formula, case, theory, remark, electron affinity [eV]
BiCl3, sheet, HSE, -, 4.18
SnGeSe4, "sheet, -1.2% biaxial strain in its plane", SCAN, -, 5.47
tungsten selenide (WSe₂), two-dimensional crystal, GGA-PBEsol, -, 3.61
Bi2OSe2, sheet, optB88-vdW, -, 4.53
BiSbSe3, sheet, r²SCAN, doubtful, 5.02
GeSb₂Se₂Te₂, "two-dimensional crystal, -0.75% biaxial strain in its plane", GGA-PBEsol, doubtful, 5.13
MoSSe, two-dimensional crystal, GGA-PBEsol, doubtful, 3.61
tin magnesium oxide (Sn₃MgO₄), "two-dimensional crystal, -0.75% biaxial strain in its plane", GGA-PBEsol, doubtful, 2.14
zinc tungsten oxide (ZnWO₄), two-dimensional crystal, HSE06@PBE, -, 3.40
molybdenum oxide (MoO₃), "two-dimensional crystal, -1.5% biaxial strain in its plane", GGA-PBEsol, -, 7.00
tin sulfide (SnS), two-dimensional crystal, HSE06@PBE, -, 2.89
SnBiSbSe₄, two-dimensional crystal, SCAN, doubtful, 4.93